Computed values

When PdTeI2 (P-1, #2) is calculated with r2SCAN+rVV10, the second-order elastic constant C45 is 0.0 GPa, the second-order elastic constant C46 is 3.8 GPa and the second-order elastic constant C56 is -4.7 GPa. We ran r2SCAN meta-GGA on Pd6Te (R-3m) and found that its ΔHf is -0.14 eV/atom. When Ni2Ge3 (Pnma, #62) is calculated with r2SCAN meta-GGA, the mean interband ε″ (800–2500 nm) is 45. We ran r2SCAN meta-GGA on BaPtGa2 (Cmcm, #63) and found that its Ba 5p electron count per atom (filled states) is 5.9, its Ba 5p-band center vs. EF (occupied states) is -13.86 eV, its Pt 5d electron count per atom (filled states) is 9.0, its Pt 5d-band center vs. EF (occupied states) is -3.56 eV, its Ga 4s electron count per atom (filled states) is 1.3 and its Ga 4s-band center vs. EF (occupied states) is -6.20 eV.